DFT results

With HSE06 (relaxed in HSE06) + transition-state theory with r2SCAN prefactors, we obtain for interstitial H in amorphous In-Ga oxide (In:Ga = 1:2) (180-atom sample no. 2) (remark: a learned potential made the glass; the activation energy is too high, to judge by measurements) a log10 of the defect diffusion coefficient in cm²/s for charge state +1 at 100 °C of -18.4, a log10 of the defect diffusion coefficient in cm²/s for charge state +1 at 200 °C of -14.8, a log10 of the defect diffusion coefficient in cm²/s for charge state +1 at 300 °C of -12.4 and a log10 of the defect diffusion coefficient in cm²/s for charge state +1 at 400 °C of -10.8.